Simulation summary

Calculations on self-trapped holes (a peroxide at charge +2) in amorphous In-Ga-Zn oxide (In:Ga:Zn = 1:1:4) with HSE06 (remark: a learned potential made the glass; not checked against measurements, and a related check on crystals missed) yield a σ[ε(+2/0)] across sites at the VBM of 0.24 eV and a standard deviation σ of the height of the (+2/0) defect transition level above the valence band edge, over sites at the VB top of 0.23 eV. With RPBE, we obtain for the Al-on-Ni substitutional defect at a CsCl-type NiAl asymmetric grain boundary (Σ27, 35.4°, (1 -4 1)/(-11 -4 5)) (lowest arrangement found, 7.66 antisite atoms per nm²) (remark: not checked against measurements; may depend on the cell's size) a per-antisite average segregation energy relative to a bulk NiAl substitutional site (negative values favour segregation) of -1.08 eV. Calculations on the reaction O-H* + AlMe3 → O-AlMe2* + CH4 (AlMe3 = trimethylaluminium) on amorphous HfO2 with 6.7 OH per nm² (1.19 nm² cell) with r2SCAN+rVV10 (remark: one patch of a glass that a learned potential made) yield a Bader charge on the reacting H atom in the transition state of 0.47 e, a Bader charge on the reacting Al atom in the transition state of 2.44 e and a Bader charge on the reacting C atom in the transition state of -0.62 e. With HSE06 on r2SCAN geometries, we obtain for slip by 1/2[1-10] on (111) in GaSb (F-43m) (in the shuffle set, with 10×10²⁰ free holes per cm³) (remark: not checked against measurements; the cell has little or no gap) an unstable stacking energy, atoms relaxed laterally as well as along the fault normal of 972 mJ/m². Calculations on a missing Si atom in α-quartz SiO2 (P3221) (charge -4, atom: Si with 5 O at 1.66 to 1.85 Å and 1 Si at 2.50 Å, 1.8 Å from the defect) with r2SCAN ΔSCF (remark: such values missed their lab check; an unsure alignment; the frozen core may make Si's shifts 10 to 20% too large) yield a Si 2p core-level shift relative to the perfect crystal of -2.70 eV and an initial-state term of ΔEB(Si 2p) (defective minus perfect crystal) of -2.40 eV. With LAK on r2SCAN geometries, we obtain for an O atom (bonded to 2 Ga and 1 Zn; 2.97 Å from the defect) at an O vacancy holding one H (charge +1; as H on metal; the missing O was bonded to 2 In and 2 Zn; nearest metals In at 2.0 Å, Zn at 2.2 Å, In at 2.2 Å, Zn at 2.3 Å and Ga at 3.4 Å) in low-density amorphous structure of InGaZnO4 at 5.24 grams per cubic centimetre (remark: such values missed their lab check; a learned potential made the glass) a C_Q(¹⁷O) of 3.92 MHz. With rev-vdW-DF2, we obtain for the reaction Cu(CH3N(CH3)CH2C(CH3)O)* → Cu* + CH3N(CH3)CH2C(CH3)O* on Cu(111) (remark: DFT didn't follow the whole path) a transition-state Cu–O bond length for the bond being broken of 2.98 Å, an imaginary frequency of the transition state (magnitude, rigid slab) of 36 cm^-1, a net QTAIM charge on the adsorbate in the transition state of -0.03 e and a ΔE_ZPE‡ for the forward reaction of -0.03 eV. Calculations on a N-on-Ga antisite in wurtzite GaN (P63mc) (net spin 0 μB at charge 0 and 1 μB at charge -1, in a metastable form at charge 0) with DD-r2SCAN (remark: such values missed their lab check) yield an emission FWHM at 0 K for electron capture in charge state 0 of 0.37 eV and a PL band width W(0 K) for hole capture by the -1 state of 0.45 eV. With B2GP-PLYP-D3(BJ)//ωB97X-D3(BJ), we obtain for the gas-phase dissociative electron attachment e⁻ + MgCl(NHMe) → Mg(NHMe)⁻ + Cl (remark: not checked against measurements) a thermochemical threshold Eth(0 K) of 3.79 eV. Calculations on a free pair of neutral iron and molybdenum atoms (lowest electronic state found, relative to the separate atoms) with scalar-relativistic LDA (remark: not checked against measurements) yield an interaction energy ΔE_int at 2 Å of -3.345 eV. With optB88-vdW//rev-vdW-DF2, we obtain for CH3CCH on the (110) surface of molybdenum (remark: the same calculation in rev-vdW-DF2 missed its lab check) an E_ads (negative if bound) of -3.89 eV and a formation energy with CH4(g) and H2(g) as reference states of 0.88 eV. With BEEF-vdW on rev-vdW-DF2 geometries, we obtain for an ordered monolayer of the phosphonic acid C2H7O3P (R-PO(OH)2 → RPO3H* + ½ H2, R = ethyl) on bare (0001)-oriented ruthenium surface (3.17 molecules per nm², 1 per cell) (remark: this kind of calculation missed its lab check; such changes were mostly too negative) a change in work function after coating (Δφ) of -2.13 eV.